Q: What does r2SCAN-D4/SMD//B3LYP-D4 give for aqueous-phase rupture of the Si-H bond of the Si model Si(SiH3)F2-H by F⁻ accompanied by NH4⁺ (3 additional explicit water molecules, 1 M preassociated etchant, associative pathway) (remark: this method missed its lab check; the change with temperature is unreliable)?
A: The log10 of the Eyring rate per bond in s⁻¹ (80 °C, 1 mol/L of preassociated etchant) is 2.3.